DFT results

compound & symmetry & system & theory & result \\
\hline
CoNi$_{5}$ & P2/m, monoclinic & - & r2SCAN & density of states within about 0.4 eV of the Fermi level 1.061 states/eV per atom; spin polarisation near the Fermi level -75.30 %; highest zone-centre vibration of the computed cell 300.0 cm⁻¹; largest spin moment on one atom 1.990 μB \\
Hf$_{3}$Co$_{6}$AlIn$_{2}$ & Immm, orthorhombic & - & HSEsol & density of states within about 0.4 eV of the Fermi level 0.479 states/eV per atom; spin polarisation near the Fermi level -32.93 %; largest spin moment on one atom 1.736 μB \\
Nb2MoW & Ama2 & - & r2SCAN & density of states within about 0.4 eV of the Fermi level 0.924 states/eV per atom; highest zone-centre vibration of the computed cell 261.6 cm⁻¹; energy of mixing from Nb3W and Mo3W in the Pm-3n structure -21.70 meV/atom \\
hcp Ti & - & - & HSE06 & density of states within about 0.4 eV of the Fermi level 0.690 states/eV per atom \\
GdLaN$_{2}$ & R-3m, rhombohedral & - & AM05+U & density of states within about 0.4 eV of the Fermi level 0.210 states/eV per atom; spin polarisation near the Fermi level 9.09 %; largest spin moment on one atom 6.891 μB \\
SrMgAg$_{2}$Si$_{2}$ & C2/m, monoclinic & - & rev-vdW-DF2 & density of states within about 0.4 eV of the Fermi level 0.403 states/eV per atom \\
SrMgAuSiGe & C2221 & - & HSE06 & density of states within about 0.4 eV of the Fermi level 0.201 states/eV per atom; shear modulus (Hill average) 44.80 GPa; Young's modulus (Hill average) 109.8 GPa; highest zone-centre vibration of the computed cell 356.4 cm⁻¹; energy of mixing from SrMgAuSi2 and SrMgAuGe2 in the I-4m2 structure -0.449 meV/atom; Poisson's ratio (Hill average) 0.225 \\
TiMo$_{5}$Al$_{2}$C$_{4}$ & P3m1, trigonal & - & mBEEF & density of states within about 0.4 eV of the Fermi level 0.636 states/eV per atom \\
HfNb$_{2}$Ni$_{6}$Ga$_{3}$ & Immm, orthorhombic & - & HISS & density of states within about 0.4 eV of the Fermi level 0.405 states/eV per atom \\
TaMn$_{2}$Ga & P4/mmm, tetragonal & - & PBEsol+SOC & density of states within about 0.4 eV of the Fermi level 0.689 states/eV per atom; largest spin moment on one atom 1.474 μB; largest orbital moment on one atom, in size 0.039 μB \\
Ba$_{3}$SrPd$_{4}$Ag$_{2}$ & C2, monoclinic & - & GAM & density of states within about 0.4 eV of the Fermi level 0.483 states/eV per atom; energy of mixing from Sr2Pd2Ag and Ba2Pd2Ag in the Immm structure 2.699 meV/atom \\
Ca$_{2}$La$_{2}$Zn & Cmcm, orthorhombic & - & LDA & density of states within about 0.4 eV of the Fermi level 1.239 states/eV per atom \\
hexagonal WTiMo2S8 & P-6m2 & - & vdW-DF2 & density of states within about 0.4 eV of the Fermi level 0.189 states/eV per atom \\
L10 VPt & - & - & PBEsol & density of states within about 0.4 eV of the Fermi level 0.817 states/eV per atom \\
Ga$_{2}$Al$_{4}$N$_{3}$As$_{3}$ & Cm, monoclinic & +1.6% uniaxial strain along [100], other dimensions held & r2SCAN & density of states within about 0.4 eV of the Fermi level 0.056 states/eV per atom \\
MnPb$_{2}$ & I4/mcm, tetragonal & on the lattice of MnSn2 & PBEsol & density of states within about 0.4 eV of the Fermi level 0.639 states/eV per atom; spin polarisation near the Fermi level -18.83 %; highest zone-centre vibration of the computed cell 230.6 cm⁻¹; largest spin moment on one atom 2.390 μB \\
ZnZrBi & P4/nmm, tetragonal & - & r2SCAN & density of states within about 0.4 eV of the Fermi level 0.448 states/eV per atom; highest zone-centre vibration of the computed cell 235.2 cm⁻¹ \\
Sc$_{2}$NbPt$_{6}$Ni$_{3}$ & C2/m, monoclinic & - & r2SCAN & density of states within about 0.4 eV of the Fermi level 0.480 states/eV per atom; highest zone-centre vibration of the computed cell 276.2 cm⁻¹; energy of mixing from ScPt2Ni and NbPt2Ni in the P4/mmm structure -65.46 meV/atom \\
TaNb$_{3}$V$_{4}$Al$_{4}$ & Pmm2, orthorhombic & - & BEEF-vdW & density of states within about 0.4 eV of the Fermi level 0.909 states/eV per atom; energy of mixing from TaVAl and NbVAl in the Imma structure 0.846 meV/atom \\
TiZr4S3Se7 & P3m1 & - & LDA & density of states within about 0.4 eV of the Fermi level 0.214 states/eV per atom \\
HfTa$_{2}$Mo$_{3}$C$_{6}$ & P4/mmm, tetragonal & - & LDA & density of states within about 0.4 eV of the Fermi level 0.454 states/eV per atom \\
HfNbTa$_{2}$Ge$_{2}$ & Cmcm, orthorhombic & at 5 GPa & BEEF-vdW & density of states within about 0.4 eV of the Fermi level 0.473 states/eV per atom \\
Zr$_{5}$TaC$_{2}$N$_{4}$ & P-6m2, hexagonal & - & OFR2 & density of states within about 0.4 eV of the Fermi level 0.251 states/eV per atom \\
BaZn$_{2}$Bi$_{2}$ & Fmmm, orthorhombic & - & PBEsol & density of states within about 0.4 eV of the Fermi level 0.270 states/eV per atom \\